Computed values

wollastonite-type CaGeO3, S_O (site 8 of 9), 1 in 18 | MACE-MPA-0 (machine-learned potential) | substitution energy: 3.09 eV
orthorhombic LaPdSn (space group Pnma), Ba_La, 1 in 8 | PET-MAD-S 1.6 (machine-learned potential) | substitution energy: 0.75 eV
hexagonal TiCu2Al (space group P63/mmc), Mn_Cu, 1 in 16 | PBEsol | substitution energy: 0.38 eV
fluorite-type CoSi2, Na_Si, 1 in 16 | HSE06 | substitution energy: 3.68 eV
trigonal Hf2TaS4Se2 (space group P-3m1), As_S (site 2 of 2), 1 in 16 | PET-OMat-S (machine-learned potential) (remark: doubtful: it includes the strain energy of another functional's geometry) | substitution energy: 2.56 eV
rhombohedral BaTiO3, Pt_Ti, 1 in 9 | HSE06 (remark: doubtful: it includes the strain energy of another functional's geometry) | substitution energy: 8.50 eV
trigonal ZrTi2N3 (space group P-3m1), C_N (site 2 of 4), 1 in 24 | MACE-MPA-0 (machine-learned potential) | substitution energy: 1.45 eV
rhombohedral BiRhF6 (space group R-3), Si_Bi, 1 in 4 | PBEsol | substitution energy: -1.36 eV
orthorhombic K7NbAs4 (space group Pmn21), Sr_K (3-fold site), 1 in 14 | LDA (remark: doubtful: it includes the strain energy of another functional's geometry) | substitution energy: 0.05 eV
Mg5ZnO6 (space group No. 155), B substituting for Zn, 1 out of 4 | MACE-MPA-0 (machine-learned potential) | substitution energy: 0.18 eV
B11 TiAu (space group P4/nmm), Pt substituting for Ti, 1 in 16 | r2SCAN | substitution energy: 0.39 eV
Co3Si7 (space group Im-3m), In substituting for Si (4-fold site), 1 in 28 | r2SCAN (remark: doubtful) | substitution energy: 0.77 eV
CsCl-type CoAl, Si_Al, 1 in 16 | OFR2 (remark: doubtful: it includes the strain energy of another functional's geometry) | substitution energy: 0.17 eV
tetragonal BaInAuGe2 (space group I4mm), Bi_Ge, 1 in 10 | SevenNet-l3i5 (machine-learned potential) | substitution energy: 0.01 eV
Pb4S3Se (space group Cmmm), As substituting for S (site 3 of 3), 1 in 12 | r2SCAN+SOC | substitution energy: 1.60 eV
Ca5In (space group P4/mmm), Pb substituting for In, 1 in 4 | PBEsol (remark: doubtful) | substitution energy: -0.25 eV
tetragonal Pt9ZnSn2 (space group P4/mmm), Bi_Sn, 1 in 8 | HSE06 (remark: doubtful: it includes the strain energy of another functional's geometry) | substitution energy: 1.24 eV
tetragonal Sc4CS3 (space group I4/mmm), Cl_S (site 2 of 2), 1 in 12 | PBEsol | substitution energy: 1.35 eV
monoclinic Ru2GaB (space group P21/m), Zn_Ga, 1 in 8 | HSE06 | substitution energy: 0.49 eV
orthorhombic Ru6GeSi5 (space group Pmmm), Co_Ru (14-fold site), 1 in 12 | HSE06 | substitution energy: 1.86 eV
rhombohedral YScSe2 (space group R-3m), S_Se, 1 in 14 | AM05 (remark: doubtful: it includes the strain energy of another functional's geometry) | substitution energy: -0.59 eV
monoclinic In2Ga2P3As (space group Pm), Pb_In (site 1 of 4), 1 in 8 | MACE-MPA-0 (machine-learned potential) | substitution energy: 1.30 eV
hexagonal K4MgCdSn2 (space group P-6m2), Ba_K (next to 4 K, 3 Mg and 4 Sn), 1 in 16 | r2SCAN (remark: doubtful) | substitution energy: -0.56 eV
delta′-Ti2N (space group I41/amd), Au_Ti, 1 in 20 | HSE06 (remark: doubtful: it includes the strain energy of another functional's geometry) | substitution energy: 3.70 eV